Computed values

[PBEsol ΔSCF on r²SCAN+rVV10 geometries] hydroxylated monoclinic ZrO2(-111) surface (4.5 bridging OH/nm²), surface Zr atom (bonded to 6 O, and to S of the adsorbate; 1.2 Å below the adsorbate-free surface's top heavy atom) beside reacted HexSH (split into C6H13S (on Zr) and H (on O)), adsorbed at an areal density of 0.75/nm² (remark: its lab check passed, but had no case like this; other products may be lower; less sure for a transition metal in a compound): core-level Zr 3d5/2 binding-energy shift (relative to the substrate's own line) = -0.07 eV